Calculated properties

Formula & Case & Functional & Si-C distance (bond to the leaving group) [Å] & Magnitude of the imaginary frequency [cm-1] & Si-F distance (forming bond) [Å] & Angle between the forming bond and the bond to the leaving group [degrees] \\
\hline
transition state in the aqueous cleavage of the Si-C bond of Si(OH)3-CH2CH2SiH3 (a cluster model of SiC or SiCO) by HF2⁻ & 3 further explicit waters, etchant at 1 mol/L, direct path with no adduct; at this point: Si-F forms, Si-C breaks and H transfer & B3LYP-D4/C-PCM & 2.098 & 1098 & 1.727 & 84 \\